| Compound | Symmetry | Case | Functional | Lattice constant a [Å] | Lattice constant c [Å] | Density [g/cm³] | Average nearest-neighbor distance [Å] | Minimum first-shell coordination distance d_min of Cl [Å] | Longest Cl bond length in the first coordination shell [Å] |
|---|---|---|---|---|---|---|---|---|---|
| Zn2NCl | R3m | +2% biaxial strain in the (0001) plane | PBE+D3(BJ) | 3.512 | 19.07 | 4.407 | 2.063 | 2.445 | 2.445 |